amorphous InGaZnO4 of low density (5.24 g/cm³), O atom (bonded to 2 Ga and 1 Zn; 3.52 Å from the defect) at an O vacancy holding one H (charge -1; as H on metal; the missing O was bonded to 1 In and 2 Zn; nearest metals Zn at 1.9 Å, In at 2.4 Å, Zn at 2.8 Å, Ga at 3.2 Å and Ga at 3.4 Å); r²SCAN (remark: such values missed their lab check; a learned potential made the glass; metals trap two of the electrons, and in HSE06 such forms are almost never as stable as charge +1); oxygen-17 quadrupolar coupling C_Q: 4.08 MHz; EFG asymmetry parameter η: 0.56